Calculated properties

Rb₃SbTe₄ (Cmc2₁) | r2SCAN+rVV10 | volume per atom: 42 Å^3/atom
Rh₃Te₈ (P2/m) | DFT (r2SCAN) | negative of the reaction energy (−ΔEr) with solid S: 0.16 eV per S atom
SrMn3O4 (P63mc), (21-30) surface | r2SCAN+U (remark: perhaps lowered by a distortion) | surface energy σ: 0.8 J m-2
CaMnAl₂O₆ (P2₁/c) | r2SCAN+U | formation energy from the elements: -3.0 eV per atom